crystal & space group & case & method & result \\
\hline
Hf$_{4}$CN$_{3}$ & No. 123 & (110) face, 6.8-Å-thick slab & SevenNet-0 (machine-learned potential) & surface energy 1.4 J/m2 \\
Sc3HfTiN4 & C2/m & - & r2SCAN & formation energy -1.9 eV/atom \\